Computed values

* Zr2CO in R-3m: HSE06 (remark: without LO-TO splitting) highest-frequency Γ mode without LO–TO splitting 653 cm-1